First-principles data

r2SCAN on HSE06 geometries gives niobium incorporated on the hafnium sublattice in monoclinic HfO2 (charge 0, spin 1/2, about C1 symmetry, nucleus: Hf with 7 O at 2.03 to 2.26 Å, 3.28 Å from the atom with the most spin) (remark: hardly checked against measurements for such a metal; the isotropic part lacks core polarization) a Hf-177 isotropic HFCC of 6.68 MHz and a ¹⁷⁷Hf anisotropic hyperfine parameter b (A∥ = a + 2b) of 0.26 MHz. hybrid DFT (HSE06) predicts that Al on Zr's site next to N on O's site in HfZrO4 in Pc (polar orthorhombic phase, Hf and Zr in alternate (001) planes, charge +1, spin 1/2, on the O site with 1 Hf and 2 Zr at a mean 2.11 Å, about C1 symmetry, nucleus: Hf with 6 O at 2.03 to 2.20 Å and 1 N at 2.34 Å, 2.34 Å from the atom with the most spin) (remark: the isotropic part lacks core polarization) has a Hf-177 isotropic HFCC of -15.8 MHz and a ¹⁷⁷Hf anisotropic hyperfine parameter b (A∥ = a + 2b) of -0.66 MHz.